crystal; symmetry; method; bulk modulus B0 [GPa]
ordered SrPd2In0.5Ga1.5; P-4m2, tetragonal; r²SCAN; 84
NdMnSbO; P4/nmm; r²SCAN; 68
Mg2AgAu; P4/mmm, tetragonal; r²SCAN; 80
Ca4Cu3In; Pmm2, orthorhombic; r²SCAN; 37
Mg2Rh3Sb2; R3m, rhombohedral; r²SCAN; 133
La3RuAl3Sn2; P-62m, hexagonal; r²SCAN; 68
SrWNiP2; I-4m2; r²SCAN; 89
BaCu2GaS4; I-42m, tetragonal; r²SCAN; 63
TlAlTe2; I4/mcm, tetragonal; r2SCAN+rVV10; 29
Cs3VS4; Pnma, orthorhombic; r2SCAN+rVV10; 20
Sr3FeGe2O9; P-3m1, trigonal; r2SCAN+U; 152
Ca2GeS4; Fddd, orthorhombic; r2SCAN+rVV10; 51
ScAg3In; Cmcm, orthorhombic; r²SCAN; 96
GdAg2; I4/mmm, tetragonal; r²SCAN; 79
Hf3Pd12Zn; P4/mmm, tetragonal; r²SCAN; 184
Ba3ScTa2O9; P-3m1, trigonal; r²SCAN; 170
Fe3CrSn2(PO4)6; R3, rhombohedral; r2SCAN+U; 110
BaAu2In2; Pnma, orthorhombic; r²SCAN; 59
Sc2Ru3Ga; R-3m; r²SCAN; 167
SrCo2Al5; Immm; r²SCAN; 63
3C-BaRuO3; -; r²SCAN; 172
1T-TiSe2; P-3m1, trigonal; r2SCAN+rVV10; 36
MgGa2VO6; P1, triclinic; r2SCAN+U; 200
Rb2CuTaSe4; Fddd, orthorhombic; r2SCAN+rVV10; 22
Ca3Rh4Si4; I-43m, cubic; r²SCAN; 122
ScHfZr6; Amm2, orthorhombic; r²SCAN; 92
La3Zn2Ga; Cmmm, orthorhombic; r²SCAN; 49
SrMgAl4; P6/mmm; r²SCAN; 48
Ho2Ni3Si5; Ibam, orthorhombic; r²SCAN; 147
ordered La3AsTe0.5Se1.5; C2/m, monoclinic; r2SCAN+rVV10; 71
weissbergite (TlSbS2); -; r2SCAN+rVV10; 26
Y2PdCu3Ge4; P-4m2, tetragonal; r²SCAN; 112